DFT results

At the LDA level, NbCo4Ag (space group F-43m, cubic) shows a ΔH_f of -0.03 eV/atom. At the PBEsol level, Ta2Ru (space group P-3m1, trigonal) shows a ΔH_f of -0.28 eV/atom. At the HSE06 level, TaMoN (space group P4/nmm) (remark: doubtful: it includes the strain energy of another functional's geometry) shows a ΔH_f of -0.88 eV/atom. According to RPA@r²SCAN, InPO2 (space group R-3m, rhombohedral) has a ΔH_f of -1.01 eV/atom.